Calculated properties

Task: estimate the r2SCAN+U result for monoclinic KCr3F9 [C2/c].
Answer: formation energy -3.0 eV/atom

Task: estimate the r2SCAN+D4 result for triclinic PaXeF9 [P1].
Answer: formation energy -2.5 eV/atom